Within DFT-HSE06, BaSrBeAs2 (space group Cmc21, No. 36) is found to have a calculated lowest direct band-gap energy E_dir of 0.914 eV.
Within rVV10, TlBiCl6 (space group P312) is found to have a calculated lowest direct band-gap energy E_dir of 1.902 eV.